With DFT-HSE06, we obtain for interstitial Ta in α-Al2O3 (R-3c) (charge 0, spin 1/2, about C1 symmetry, nucleus: Al with 5 O at 1.84 to 2.09 Å, 2.58 Å from the atom with the most spin) (remark: the isotropic part lacks core polarization) an isotropic hyperfine parameter a for ²⁷Al of -86.8 MHz and a ²⁷Al anisotropic hyperfine constant b (A∥ = a + 2b) of -1.46 MHz.